DFT results

crystal  space group  theory  volume [Å³ per atom]
CaAgSeCl  R-3m, no. 166  HSE06+D3  24.7